Calculated properties

When LaNbAsO in P4/nmm is calculated with DFT (r2SCAN), the V/N is 19.6 A^3/atom.
When Tl2Pb2O3 in C2/c is calculated with DFT (r2SCAN), the ΔHf is -0.97 eV/atom.
When Mg2Ir2Ge in C2/c is calculated with DFT (r2SCAN), the average Bader volume of Mg is 6.3 Å³, the average Bader volume of Ir is 29.3 Å³ and the average Bader volume of Ge is 16.9 Å³.
We ran r2SCAN+rVV10 on Ho6CoTe2 in P-62m and found that its size of the spin moment μS per cobalt atom with spin-orbit interaction, neglecting 4f moments is 0.76 μ_B and its total ms (with SOC, excl. 4f) is 1.72 μB per formula unit.